## B2 O6 Pt1 Sr1 (R-3), substitutional germanium impurity at the boron site, 12.5% Ge doping
PBEsol results
net spin moment of the cell: 1 μB
largest spin moment on one atom: 0.508 μB

## As3 Cd2 Cs4 Mg2 Sb1 (Fmm2)
LDA results
volume: 30.1 Å³ per atom

## Ga1 H1 Si1 Sr1 (P3m1), (11-20) surface plane, t_film = 4.2 Å
HSE06 results
calculated smallest direct gap: 1.624 eV

## C4 Ge2 Pb3 Si3 (Cm)
PET-OMat-S (machine-learned potential) results
shear modulus (Hill average): 28.14 GPa
Young's modulus (Hill average): 74.98 GPa
highest zone-centre vibration of the computed cell: 851.2 cm⁻¹
Poisson's ratio (Hill average): 0.332
longitudinal speed of sound in a polycrystal: 4.037 km/s
transverse speed of sound in a polycrystal: 2.023 km/s

## Al4 As1 P2 Sb1 (Amm2), substitutional tellurium impurity at the arsenic site, 1 out of 6
r²SCAN+rVV10 results
remark: doubtful
substitution energy: 1.08 eV

## Ca1 Pd2 Sn1, (001) film, approximately 11 Å thick, indexed in the ordered unit cell, with Mg on the outermost Ca sites
HSE06 results
calculated band gap: 0.00 eV

## N1 V2 Zn1 (R-3m)
PBEsol results
elastic constant C13: 118.3 GPa
elastic constant C33: 298.4 GPa
elastic constant C44: 100.4 GPa
Poisson's ratio (Hill average): 0.246
longitudinal speed of sound in a polycrystal: 7.086 km/s
transverse speed of sound in a polycrystal: 4.114 km/s

## Al1 Ba2 P1 Pt6 (R-3m), neutral aluminum-on-platinum antisite defect, supercell of 30 atoms
SOGGA results
density of states within about 0.4 eV of the Fermi level: 0.398 states/eV per atom

## ordered Hf0.5Ti1.5Ge (Fmm2)
MS-PBEl results
volume: 16.9 Å³ per atom

## Ni7 Pt5 (C2/m)
r2SCAN results
density of states within about 0.4 eV of the Fermi level: 0.964 states/eV per atom
spin polarisation near the Fermi level: -60.57 %
largest spin moment on one atom: 0.999 μB

## Al1 Ba2 Te4 (P21/m), neutral missing barium atom (9-fold site), 28-atom supercell, referenced to the pure elements
PET-MAD-S 1.6 (machine-learned potential) results
defect formation energy: 5.80 eV

## Cu2 H3 K1 O10 S2 (C2/m), substitutional lithium impurity at the copper site, 1 out of 4
PET-OMat-S (machine-learned potential) results
substitution energy: -2.86 eV

## Na2 Rb1 Se4 Ta1 (I-42m), substitutional bromine impurity at the selenium site, 1 out of 16
PBEsol results
remark: doubtful: the cells may differ in a second way, such as a distortion that only some of them made, so their differences needn't come from the stated change
change in volume per atom: -1.766 %

## Cu1 Fe1 Sb1 (R3m), substitutional zinc impurity at the copper site (8-fold site), 1 out of 8
PBEsol results
density of states within about 0.4 eV of the Fermi level: 0.632 states/eV per atom
spin polarisation near the Fermi level: -17.08 %
net spin moment of the cell: 17.26 μB
largest spin moment on one atom: 2.620 μB

## Ni5 V3 (Pbam), neutral vanadium-on-nickel antisite defect (site 3 of 3), supercell of 32 atoms
LDA results
density of states within about 0.4 eV of the Fermi level: 1.115 states/eV per atom

## C1 Mg2 Rh6 (Fm-3m), (111) surface plane, t_film = 18.1 Å
r2SCAN results
mean distance to the nearest neighbour: 2.178 Å
distance between the film's outermost nuclei: 15.99 Å
shortest distance between two atoms: 1.993 Å